At the mBEEF level, ordered SnTe0.25Se0.75 [No. 221] shows a volume of 28 Å³/atom.